Computed values

rhombohedral Zr7Cs3BCl20(10-11) surface in R-3c, terminated by Cl (out of ZrCl3), with 2 Cl (out of ZrCl4), ZrCl (out of ZrCl3), Cl, Zr, Cl, 2 Cl and Zr beneath, from the bulk band edges by r²SCAN+rVV10 → ionization potential 5.1 eV
orthorhombic ReNd3O7(110) surface in Cmcm, O-terminated, with O and Nd beneath, from the bulk band edges by r2SCAN (remark: 4f levels left out) → ionization potential 2.6 eV